DFT results

Q: What does r2SCAN meta-GGA give for NiRhAu2 [P4mm]?
A: The reflectance at 450 nm is 63 %, the reflectance at 550 nm is 70 %, the reflectance at 633 nm is 70 % and the reflectance at 650 nm is 70 %.

Q: What does r2SCAN+U give for Ni(SeO3)2 [P21/c]?
A: The Ni-site Vzz is -1.19 ×10²¹ V/m², the quadrupole asymmetry parameter for nickel is 0.96, the magnitude of CQ(Ni) is 4.66 MHz, the highest-frequency Ni NQR line is 2.66 MHz, the Se-site Vzz is -34.9 ×10²¹ V/m² and the quadrupole asymmetry parameter for selenium is 0.09.

Task: estimate the r2SCAN meta-GGA result for ScHf2Al6 [P6/mmm].
Answer: real permittivity ε′ at 633 nm 4.7 and ε″(633 nm) 19

Task: estimate the r2SCAN meta-GGA result for Na6RuF12 [P-1].
Answer: electron effective mass along a direction 16° from [1−11] 37 m0

Task: estimate the r2SCAN meta-GGA result for La2B5 [P21/c].
Answer: saturation magnetic polarisation Js 0.027 T and Fermi-level spin polarization 16 %

Q: What does r2SCAN meta-GGA give for MgRuF6 [R-3]?
A: The average QTAIM charge of Mg is 1.81 e, the average QTAIM charge of Ru is 2.27 e and the average QTAIM charge of F is -0.68 e.

Q: What does HSE06 hybrid DFT give for Tl3Zn2NiF9 [P-3m1]?
A: The calculated E_gap is 4.72 eV.

Task: estimate the r2SCAN+rVV10 result for C12H16CuN4O4 [P21/c].
Answer: Cu magnetic moment 0.69 Bohr magnetons

Q: What does HSE06 hybrid DFT give for CsKSiOS2 [P-1]?
A: The calculated E_gap is 4.51 eV.

Q: What does r2SCAN meta-GGA give for Bi6Cr2O15 [Ccc2]?
A: The atomic volume is 16.0 Å^3/atom.

Q: What does r2SCAN meta-GGA give for Hf2CrAl [P4/mmm]?
A: The ΔHf is -0.14 eV atom⁻¹.

Q: What does r2SCAN+rVV10 give for Na3Ce2NpTe6 [C2/m]?
A: The number of 5s electrons per tellurium atom in filled states is 1.7, the band center ε_5s − E_VBM of occupied Te states is -10.64 eV, the number of 5p electrons per tellurium atom in filled states is 4.7 and the band center ε_5p − E_VBM of occupied Te states is -2.23 eV.